{"compound": "AlN", "system": "O-on-N substitution complexed with a N vacancy defect, lowest formation energy configuration for each q", "method": "HSE06", "remark": "the pair may not be bound; its two charges lie on unlike sites or axes; not checked against measurements", "transition level ε(+2/+1) measured from the VBM [eV]": 3.48, "pressure dependence of the (+2/+1) level above E_V, d(E_T − E_V)/dP [meV/GPa]": -2, "pressure coefficient of the (+2/+1) transition level relative to the conduction band, as depth below the CBM [meV/GPa]": 46}
{"compound": "interstitial La in a-SiN:H with 20 at.% H", "system": "lowest-energy site per supercell, averaged over supercells", "method": "r2SCAN", "remark": "not checked against measurements; the glass is a bond-switching model; charge or spin leaves the guest in some cells; the guest binds to a flaw of the glass in some cells", "transition level ε(+1/0) measured from the VBM [eV]": 3.10}
{"compound": "GeAsSe", "space_group": "Pnna", "system": "Al interstitial", "method": "HSE06", "remark": "a lower state may be missing; this method missed its lab check", "transition level ε(+3/+1) measured from the VBM [eV]": 1.13, "transition level ε(+3/+1) measured down from the CBM [eV]": 1.18, "transition level ε(+1/-1) measured from the VBM [eV]": 1.56, "transition level ε(+1/-1) measured down from the CBM [eV]": 0.75}
{"compound": "anatase TiO2", "space_group": "I41/amd", "system": "Pt on Ti's site", "method": "G0W0 from r²SCAN + r²SCAN relaxation energies", "remark": "spin-orbit coupling matters here, and is left out; less sure for a partly filled d or f shell; a charge may not be stable; the host's gap is unsure; not converged with the cell's size; not checked against measurements", "transition level ε(+1/0) measured from the VBM [eV]": 0.99}
{"compound": "HfSiO4", "space_group": "I41/amd", "system": "La on Hf's site, in its lowest form at each charge", "method": "DD-r²SCAN", "remark": "not checked against measurements", "transition level ε(+1/0) measured from the VBM [eV]": 0.97, "pressure dependence of the (+1/0) level above E_V, d(E_T − E_V)/dP [meV/GPa]": -5, "pressure coefficient of the (+1/0) transition level relative to the conduction band, as depth below the CBM [meV/GPa]": 30}
{"compound": "m-HfO₂", "system": "Hf interstitial, spin magnetic moments of 1 and 0 μB in charge states +3 and +2, respectively", "method": "HISS", "remark": "this method missed its lab check", "transition level ε(+3/+2) measured from the VBM [eV]": 4.70, "transition level ε(+3/+2) measured down from the CBM [eV]": 1.88}
{"compound": "tetragonal rutile SnO₂", "system": "Ag-on-Sn substitution", "method": "r²SCAN with HSE06 band edges", "remark": "less sure for a partly filled d or f shell; the host's gap may be too narrow", "transition level ε(+1/0) measured from the VBM [eV]": 1.21, "transition level ε(+1/0) measured down from the CBM [eV]": 1.65, "transition level ε(0/-1) measured from the VBM [eV]": 1.82, "transition level ε(0/-1) measured down from the CBM [eV]": 1.04}
{"compound": "4H-SiC", "space_group": "P6₃mc", "system": "Sc-on-C substitution, site 2b, first coordination shell 4 × Si, average site–Si distance 1.88 Å", "method": "DD-RSH-CAM", "remark": "less sure for a partly filled d or f shell; a lower state may be missing; this method missed its lab check", "transition level ε(+3/+2) measured from the VBM [eV]": 0.66, "transition level ε(+3/+2) measured down from the CBM [eV]": 2.68, "transition level ε(+2/+1) measured from the VBM [eV]": 1.10, "transition level ε(+2/+1) measured down from the CBM [eV]": 2.24}
{"compound": "zinc-blende AlP", "space_group": "F4̄3m", "system": "Sn-on-P substitution", "method": "HSE06", "remark": "a charge may not be stable; not checked against measurements", "transition level ε(+2/+1) measured from the VBM [eV]": 0.07, "transition level ε(+2/+1) measured down from the CBM [eV]": 2.21}
{"compound": "free-standing 2H-WS₂ monolayer with Mg at the W site", "method": "dielectric-dependent range-separated hybrid r²SCAN", "remark": "such values missed their lab check", "transition level ε(+1/0) measured from the VBM [eV]": 0.47, "transition level ε(+1/0) measured down from the CBM [eV]": 2.46, "(+1/0) charge transition level relative to the vacuum level [eV]": -5.96, "transition level ε(0/-1) measured from the VBM [eV]": 1.46, "transition level ε(0/-1) measured down from the CBM [eV]": 1.46, "(0/-1) charge transition level relative to the vacuum level [eV]": -4.97}
{"compound": "double tellurium vacancy on neighbouring sites of one atomic plane in unsupported monolayer GaTe", "method": "r²SCAN+rVV10", "remark": "such values missed their lab check", "transition level ε(+1/0) measured from the VBM [eV]": 0.11, "transition level ε(+1/0) measured down from the CBM [eV]": 1.73, "(+1/0) charge transition level relative to the vacuum level [eV]": -5.42, "transition level ε(0/-1) measured from the VBM [eV]": 1.04, "transition level ε(0/-1) measured down from the CBM [eV]": 0.81, "(0/-1) charge transition level relative to the vacuum level [eV]": -4.50}
{"compound": "α-quartz SiO2", "space_group": "P3221", "system": "As on Si's site next to a vacancy of O, net spin 1 μB at charge 0 and 0 μB at charge -1", "method": "r2SCAN", "remark": "this method missed its lab check", "transition level ε(0/-1) measured from the VBM [eV]": 4.56, "transition level ε(0/-1) measured down from the CBM [eV]": 2.05}